Calculated properties

polar o-Hf₀.₇₅Zr₀.₂₅O₂ with 3.12% of the cations replaced by Ge, stress-free, one quasi-random Hf23Zr8GeO64 cell / r2SCAN+rVV10 / Born effective charge Z* of Ge (average): 4.41 e / Born effective charge Z* of Hf (average): 5.22 e / Born effective charge Z* of Zr (average): 5.30 e / Born effective charge Z* of O (average): -2.61 e